DFT results

With r²SCAN, we obtain for TlI-type AgCl (space group Cmcm) a magnetization M of 0.00 μ_B/atom.
Calculations on C3 Cl2 Hf4 (space group P-3m1) with r2SCAN+D4 yield a magnetization M of 0.00 μ_B/atom.
Calculations on Br4 I4 In4 La1 Tl1 (space group I-4) with r²SCAN yield a magnetization M of 0.00 μ_B/atom.
Calculations on As2 In3 P1 (space group I-4m2) with r2SCAN+rVV10 yield a magnetization M of 0.00 μ_B/atom.
Calculations on C3 N5 Nb4 Sc4 (space group R-3m) with r²SCAN yield a magnetization M of 0.00 μ_B/atom.
With r²SCAN, we obtain for Ta3C2S (space group R3m) a magnetization M of 0.00 μ_B/atom.
Calculations on FePd3 (space group P63/mmc) with r²SCAN yield a magnetization M of 1.07 μ_B/atom. Experimentally, FePd3 (phase not stated) has a saturation moment per atom of 1.09 μB (atomically ordered, extrapolated to 0 K and infinite field, magnetic induction).
With r²SCAN, we obtain for Mg2 Y1 (space group I4/mmm) a magnetization M of 0.00 μ_B/atom.
Calculations on As1 Cd1 In3 Se4 (space group R3m) with r2SCAN+rVV10 yield a magnetization M of 0.00 μ_B/atom.
Calculations on Ir3 O8 Rh1 (space group Cmmm) with r²SCAN yield a magnetization M of 0.00 μ_B/atom.
With r²SCAN, we obtain for WSb2O6 (space group Pmn21) a magnetization M of 0.00 μ_B/atom.
Calculations on B4 Mg1 N2 O1 Sc4 (space group P3m1) with r²SCAN yield a magnetization M of 0.00 μ_B/atom.
Calculations on ScOs3C (space group Pm-3m) with r²SCAN yield a magnetization M of 0.00 μ_B/atom.
Calculations on koechlinite (Bi2MoO6) with GGA-PBEsol yield a magnetization M of 0.00 μ_B/atom.
Calculations on Cd1 Ga1 La1 O6 Ti1 (space group Pc) with r2SCANh yield a magnetization M of 0.00 μ_B/atom.
Calculations on Mo2 O3 (space group P6_322) with r2SCAN+U yield a magnetization M of 0.00 μ_B/atom.